Calculated properties

We ran hybrid DFT (HSE06) on trigonal BiFe2F9 (P321, No. 150) (in the BiCo2F9 lattice) and found that its net magnetic moment is 0.8 μB/atom.